When NbPtCu$_3$Ni [R3m, no. 160] is calculated with DFT-PBEsol, the energy of mixing ΔE$_{mix}$ (reference states: NbPtCu$_4$ and NbPtNi$_4$, both in space group F$\bar{4}$3m) is -4.242 meV per atom.

When NbPtCuNi$_3$ [R3m, no. 160] is calculated with DFT-PBEsol, the energy of mixing ΔE$_{mix}$ (reference states: NbPtCu$_4$ and NbPtNi$_4$, both in space group F$\bar{4}$3m) is -1.669 meV per atom.